Mg2TeCl2 in C2/m by HSE06+D3(BJ) => theoretical band gap 1.99 eV